Compound, System, Method, Remark, Result
(101)-oriented α-cristobalite SiO2 with 4.9 × 10¹⁴ surface OCH3 groups/cm², "C atom (in C2H6In; bonded to 3 H and In; one of 2 alike) of reacted InMe3 (split into C2H6In (on O) and C2H6 (with CH3 from the slab, with no bond to the surface)), surface coverage 0.61 nm⁻²", HSE06 ΔSCF on r²SCAN+rVV10 geometries, not checked against measurements; other products may be lower, C 1s XPS chemical shift vs. gas-phase In(CH3)3 (C bonded to 3 H and In) -1.11 eV
bare monoclinic-phase HfO2 (-111) substrate, "C atom (bonded to 3 H and N; C-N 1.46 Å) of intact adsorbed Hf(NMe2)4, surface coverage 0.76 nm⁻²", r²SCAN ΔSCF on r²SCAN+rVV10 geometries, not checked against measurements, "C 1s CLS referenced to C bonded to 3 H and N in free Hf(NMe2)4, average of 8 like atoms -0.08 eV; ground-state (initial-state) contribution to the C 1s binding-energy shift relative to C bonded to 3 H and N in gaseous Hf(NMe2)4, averaged over 8 such atoms 1.32 eV; screening (final-state) component of the C 1s XPS shift relative to the 8-atom average for C bonded to 3 H and N in free Hf[N(CH3)2]4 molecules -1.40 eV"